First-principles data

Formula	Symmetry	Case	Theory	Longest Be–X distance (X = first-shell neighbor) [Å]	Lattice strain Δd/d$_{0}$ of the (001) planes [%]
orthorhombic beryllium silicon nitride	Pna2$_{1}$, No. 33	(001) in-plane biaxial strain of +1.6%	r²SCAN	1.809	-0.466